Calculated properties

diffusive transport of silver in the bulk of copper / RPBE (remark: the same calculation in r2SCAN missed its lab check) / energy penalty for substitutional occupancy by Ag relative to its most stable state there: 0.00 eV / E(Ag_Cu + V_Cu pair) − E(most stable Ag state there): 0.87 eV
diffusion of silver atoms along the Σ9 coincidence-site-lattice symmetric tilt boundary (221)[1-10] in fcc rhodium / PBEsol (remark: the same calculation in r2SCAN missed its lab check) / energy penalty for substitutional occupancy by Ag relative to its most stable state there: 0.00 eV / E(Ag_Rh + V_Rh pair) − E(most stable Ag state there): 0.68 eV / Ag interstitial(cy) energy relative to the Ag ground-state configuration there: 2.08 eV